Calculated properties

At the RPBE against the same mixture relaxed again level, GaZr4N3 (space group P63/mmc) (compare: mixture) shows a RPBE energy relative to the mixture of competing phases of 2 meV atom⁻¹.
At the RPBE against the same mixture relaxed again level, Y3Fe2Si3 (space group Cmcm) (compare: mixture) shows a RPBE energy relative to the mixture of competing phases of -21 meV atom⁻¹.
According to RPBE against the same mixture relaxed again, HfTe3 (hafnium tritelluride) (space group P21/m) (compare: mixture) has a RPBE energy relative to the mixture of competing phases of 56 meV atom⁻¹.
According to RPBE against the same mixture relaxed again, Hf5TaN6 (space group C2/m) (compare: mixture) has a RPBE energy relative to the mixture of competing phases of 71 meV atom⁻¹.
According to RPBE against the same mixture relaxed again, V5P3N (space group P63/mcm) (compare: mixture) has a RPBE energy relative to the mixture of competing phases of 76 meV atom⁻¹.
According to RPBE against the same mixture relaxed again, MgSnSb2 (space group I-42d) (compare: mixture) has a RPBE energy relative to the mixture of competing phases of 11 meV atom⁻¹.
At the RPBE against the same mixture relaxed again level, Y8CN3 (space group R-3m) (compare: mixture) shows a RPBE energy relative to the mixture of competing phases of 30 meV atom⁻¹.
According to RPBE against the same mixture relaxed again, LiCu2Si (space group Fm-3m) (compare: mixture) has a RPBE energy relative to the mixture of competing phases of 4 meV atom⁻¹.
According to RPBE against the same mixture relaxed again, HfTa2N (space group P4/nmm) (compare: mixture) has a RPBE energy relative to the mixture of competing phases of 42 meV atom⁻¹.
According to RPBE against the same mixture relaxed again, TiSn2O4 (space group P42/mbc) (compare: mixture) has a RPBE energy relative to the mixture of competing phases of -37 meV atom⁻¹.
At the RPBE against the same mixture relaxed again level, PrNb2Ir2 (space group I4/mmm) (compare: mixture) shows a RPBE energy relative to the mixture of competing phases of -39 meV atom⁻¹.
According to RPBE against the same mixture relaxed again, InSb2Te4 (space group R-3m) (compare: mixture) has a RPBE energy relative to the mixture of competing phases of 51 meV atom⁻¹.
According to RPBE against the same mixture relaxed again, Sc2ZnN (space group Cmcm) (compare: mixture) has a RPBE energy relative to the mixture of competing phases of 34 meV atom⁻¹.
At the RPBE against the same mixture relaxed again level, ScTi15N8 (space group Imm2) (compare: mixture) shows a RPBE energy relative to the mixture of competing phases of 16 meV atom⁻¹.
At the RPBE against the same mixture relaxed again level, Ca3Rh4Ga4 (space group I-43m) (compare: mixture) shows a RPBE energy relative to the mixture of competing phases of 27 meV atom⁻¹.
At the RPBE against the same mixture relaxed again level, Zr3TiN4 (space group R-3m) (compare: mixture) shows a RPBE energy relative to the mixture of competing phases of 34 meV atom⁻¹.
At the RPBE against the same mixture relaxed again level, LaRuGe (space group P4/nmm) (compare: mixture) shows a RPBE energy relative to the mixture of competing phases of -30 meV atom⁻¹.
At the RPBE against the same mixture relaxed again level, Zr2AlC MAX phase (space group P63/mmc) (compare: mixture) shows a RPBE energy relative to the mixture of competing phases of 15 meV atom⁻¹.
At the RPBE against the same mixture relaxed again level, YIn(AsO4)2 (space group I-4m2) (compare: mixture) shows a RPBE energy relative to the mixture of competing phases of 11 meV atom⁻¹.
At the RPBE against the same mixture relaxed again level, C49 hafnium disilicide (space group Cmcm) (compare: mixture) shows a RPBE energy relative to the mixture of competing phases of -4 meV atom⁻¹.